Calculated properties

Compound & Space group & Case & Theory & Remark & Result \\
\hline
orthorhombic Ca$_{3}$MgO$_{4}$ & Pmmm, No. 47 & Mg$_\text{i}^{0}$, 32-atom cell, from the pure elements & SevenNet-0 (machine-learned potential) & doubtful & defect formation energy 4.4 eV \\
(001)-oriented orthorhombic chromium antimony trisulfide surface & Pnma, No. 62 & 18.8 Å film & HSE12 & - & highest spin magnetic moment among all atomic sites 3.033 μ_B \\
tetragonal In$_{4}$N$_{2}$PAs & P$\bar{4}$2m, No. 111 & V$_\text{As}^{0}$, 32-atom cell, from the pure elements & HSE06 & doubtful: it includes the strain energy of another functional's geometry & defect formation energy 1.2 eV \\
(100)-oriented monoclinic VAlO$_{3}$ surface & P2$_{1}$/m, No. 11 & 19.6 Å film & PBEsol & not the ground state; doubtful: two programs disagree under PBEsol & highest spin magnetic moment among all atomic sites 1.611 μ_B \\
trigonal Ga$_{8}$TeSe$_{5}$S$_{2}$ & P3m1, No. 156 & S$_\text{Ga}^{0}$ (site 7 of 8), 48-atom cell, from the pure elements & PBEsol+D3 & doubtful: it includes the strain energy of another functional's geometry & defect formation energy 2.2 eV \\
magnesiocoulsonite (MgV$_{2}$O$_{4}$) & - & - & PBEsol+DMFT & not the ground state & maximum dynamically screened moment of a d shell in the paramagnetic state 1.923 μ_B; largest instantaneous d-electron local moment 2.139 μ_B \\
tetragonal yttrium tetraboride & P4/mbm, No. 127 & Cd$_\text{Y}$, 1 in 8 & PBEsol & - & DOS within ~0.4 eV of E$_{F}$ 0.124 states/eV per atom \\
tetragonal Ni$_{5}$InTe & P4/mmm, No. 123 & - & LDA & - & DOS within ~0.4 eV of E$_{F}$ 0.640 states/eV per atom \\
(101)-oriented tetragonal TaIr surface & I4$_{1}$/amd, No. 141 & 10.6 Å film & PBEsol & - & workfunction 4.9 eV \\
Ta$_{3}$TiC$_{4}$ & - & film with its surfaces parallel to the (11$\bar{2}$0) planes, about 8 Å thick ({110} on the underlying cubic axes), with W for the outermost Ta & EV93 & - & DOS within ~0.2 eV of E$_{F}$ 0.463 states/eV per atom \\
orthorhombic Pb$_{6}$Te$_{3}$SeS$_{2}$ & Pmmm, No. 47 & - & PET-OMat-S (machine-learned potential) & - & heat of formation -0.5 eV/atom \\
triclinic InGaAl4Sb6 & P1 & neutral point defect V_Al (site 4 of 4), supercell of 24 atoms & PBEsol & - & theoretical max. energy gap near E$_{F}$ 0.322 eV; theoretical E$_{LUMO}$ − E$_{HOMO}$ 0.000 eV \\
tetragonal Ti$_{5}$MnRh$_{4}$ & P4/mmm, No. 123 & - & PBEsol & - & heat of formation -0.7 eV/atom \\
LaRuIn4 & - & (001) film, about 15 Å thick (on the ordered crystal's own axes), with Ga for the outermost In & PBEsol & - & workfunction 3.2 eV \\
TaNb7N4 & P3m1 & neutral Nb-on-Ta antisite, 48-atom cell & OFR2 & - & DOS within ~0.4 eV of E$_{F}$ 0.435 states/eV per atom \\
(110)-oriented cubic TiMnFePt surface & F$\bar{4}$3m, No. 216 & 8.5 Å film & optPBE-vdW & doubtful: it includes the strain energy of another functional's geometry & surface energy per unit area 2.1 J/m² \\
hexagonal MgLaSn & P6$_{3}$/mmc, No. 194 & V$_\text{Mg}^{0}$, 36-atom cell & HSE06 & - & DOS within ~0.4 eV of E$_{F}$ 0.423 states/eV per atom \\
Pd9AgSn2 & P4/mmm & neutral Sn vacancy, 24-atom cell & HSE12s & - & DOS within ~0.4 eV of E$_{F}$ 0.606 states/eV per atom \\
rhombohedral In$_{2}$Al$_{5}$P$_{4}$As$_{3}$ & R3m, No. 160 & Al$_\text{As}^{0}$ (site 3 of 3), 42-atom cell & r2SCAN & - & average outward relaxation of the first-neighbor shell around the defect 0.019 Å; largest displacement of a host atom 0.248 Å \\
rhombohedral Ta$_{2}$Cr$_{2}$O$_{11}$ & R$\bar{3}$m, No. 166 & - & r2SCAN+D3(BJ) & doubtful & orientationally averaged effective hole mass (harmonic average) 2.172 mₑ \\
romarchite (tin monoxide) & - & - & r2SCAN & - & DOS within ~0.4 eV of E$_{F}$ 0.036 states/eV per atom \\
(100)-oriented orthorhombic Ca$_{6}$AuZn$_{5}$ surface & Cmmm, No. 65 & 7.7 Å film & r2SCAN & - & workfunction 3.1 eV \\
orthorhombic silver thioarsenate & Pmn2$_{1}$, No. 31 & Te$_\text{S}$ (site 1 of 3), 1 in 16 & HSE06 & - & theoretical max. energy gap near E$_{F}$ 1.313 eV; theoretical E$_{LUMO}$ − E$_{HOMO}$ 1.313 eV \\
monoclinic Hf$_{3}$Rh$_{2}$CuGaAl$_{2}$ & Cm, No. 8 & Hf$_\text{Rh}^{0}$, 27-atom cell & r2SCAN & - & average outward relaxation of the first-neighbor shell around the defect 0.071 Å; largest displacement of a host atom 0.157 Å \\
Zr5Ru & P4/mmm & Ti substituting for Zr (site 3 of 3), 1 in 20 & r2SCAN+SOC & - & energy of substitution 0.2 eV \\
(100)-oriented tetragonal KCeSe$_{4}$ surface & P4/nbm, No. 125 & 9.4 Å film & PBEsol & - & surface energy per unit area 0.6 J/m² \\
(100)-oriented trirutile nickel tantalate surface & - & 7.1 Å film & r2SCAN+rVV10 & - & surface energy per unit area 1.6 J/m² \\
trigonal LuRhSn & P31m, No. 157 & V$_\text{Lu}^{0}$, 27-atom cell & BEEF-vdW & - & DOS within ~0.4 eV of E$_{F}$ 0.574 states/eV per atom \\
tetragonal platinum(II) sulfide & P4$_{2}$/m, No. 84 & Na$_\text{Pt}$ (site 1 of 3), 1 in 16 & HSE06 & doubtful: it includes the strain energy of another functional's geometry & energy of substitution 1.3 eV \\
(100)-oriented tetragonal ordered CdS$_{0.8}$Te$_{0.2}$ surface & I$\bar{4}$m2, No. 119 & 4.2 Å film & r2SCAN+rVV10 & - & conduction band minimum below the vacuum level 3.7 eV \\
(110)-oriented tetragonal Zr$_{5}$VRu$_{4}$ surface & P4/mmm, No. 123 & 6.8 Å film & r2SCAN & doubtful & workfunction 4.3 eV \\
(100)-oriented tetragonal ordered Cd$_{0.25}$Zn$_{0.75}$O surface & I$\bar{4}$2m, No. 121 & 11.7 Å film & r2SCAN+D3(BJ) & doubtful: it includes the strain energy of another functional's geometry & surface energy per unit area 2.2 J/m² \\